First-principles data

(Y₂O₃)₀.₂₄(Al₂O₃)₀.₂₁(SiO₂)₀.₅₅ glass | r2SCAN+rVV10 (remark: a learned potential made the glass; this method failed its lab check; its conductivities tend to be low) | Allen–Feldman κ at 100 K: 0.403 W m-1 K-1 | Allen–Feldman κ at 150 K: 0.555 W m-1 K-1 | Allen–Feldman κ at 200 K: 0.659 W m-1 K-1 | Allen–Feldman κ at 250 K: 0.734 W m-1 K-1 | Allen–Feldman κ at 400 K: 0.860 W m-1 K-1 | Allen–Feldman κ at 500 K: 0.903 W m-1 K-1
Si₀.₉₃Ba₀.₀₇OxNy glass (N/(N+O) = 0.77) | r2SCAN+rVV10 (remark: a learned potential made the glass; this method failed its lab check; its conductivities tend to be low) | Allen–Feldman κ at 600 K: 1.43 W m-1 K-1
Ta₂O₅-Ga₂O₃-ZnO glass (36.1 mol% ZnO and 21.3 mol% Ga₂O₃, balance Ta₂O₅) | r2SCAN+rVV10 (remark: a learned potential made the glass; this method failed its lab check; its conductivities tend to be low) | Allen–Feldman κ at 600 K: 0.852 W m-1 K-1
HfO₂-Ta₂O₅-Al₂O₃ glass (18.1 mol% Ta₂O₅ and 6.9 mol% Al₂O₃, balance HfO₂) | r2SCAN+rVV10 (remark: a learned potential made the glass; this method failed its lab check; its conductivities tend to be low) | Allen–Feldman κ at 100 K: 0.378 W m-1 K-1 | Allen–Feldman κ at 150 K: 0.522 W m-1 K-1 | Allen–Feldman κ at 200 K: 0.634 W m-1 K-1 | Allen–Feldman κ at 250 K: 0.718 W m-1 K-1 | Allen–Feldman κ at 400 K: 0.859 W m-1 K-1 | Allen–Feldman κ at 500 K: 0.905 W m-1 K-1